DFT results

According to r²SCAN, NdFe4P12 in Im-3 has an enthalpy of formation of -0.54 eV per atom.
According to r2SCAN+rVV10, tetragonal SrBi2Cu2O4Te2 in I4/mmm, #139 has an enthalpy of formation of -1.20 eV per atom.
According to r2SCAN+rVV10, hexagonal calcium silver antimonide (CaAgSb) in P63/mmc, #194 has an enthalpy of formation of -0.78 eV per atom.
At the r²SCAN level, orthorhombic intermetallic BaAu2Ga in Pmmn, #59 shows an enthalpy of formation of -0.61 eV per atom.
At the r²SCAN level, tetragonal intermetallic TiTaPdPt in P4mm, #99 shows an enthalpy of formation of -0.61 eV per atom.
At the r2SCAN+rVV10 level, triclinic C12H12Cu3N8 in P-1, #2 shows an enthalpy of formation of 0.02 eV per atom.
At the r2SCAN+U level, K4SrNp3O12 in Im-3m shows an enthalpy of formation of -2.84 eV per atom.
At the r²SCAN level, orthorhombic yttrium rhodium selenide (Y3RhSe2) in Immm, #71 shows an enthalpy of formation of -1.60 eV per atom.
At the r²SCAN level, Tb2CrN4 in P21/m shows an enthalpy of formation of -1.31 eV per atom.
At the r2SCAN+rVV10 level, monoclinic C4H12Cl4Se2Te in P21/c, #14 shows an enthalpy of formation of -0.32 eV per atom.
According to r²SCAN, Li3SbS4 in I-42m has an enthalpy of formation of -0.99 eV per atom.
According to r²SCAN, Li4U3NpS8 in R-3m has an enthalpy of formation of -1.77 eV per atom.
According to r²SCAN, orthorhombic strontium ytterbium aluminum oxide (SrYbAl3O7) in Cmm2, #35 has an enthalpy of formation of -3.33 eV per atom.
At the r2SCAN+rVV10 level, C28H24Cd2N6O12 in P-1 shows an enthalpy of formation of -0.31 eV per atom.
At the r²SCAN level, tetragonal zirconium oxide (ZrO2) in P4/n, #85 shows an enthalpy of formation of -3.69 eV per atom. As measured, ZrO2 (monoclinic, P21/c) has a formation enthalpy of -1094.3 kJ/mol (298 K).
According to r²SCAN, rhombohedral intermetallic Ca2IrAl3 in R-3m, #166 has an enthalpy of formation of -0.55 eV per atom.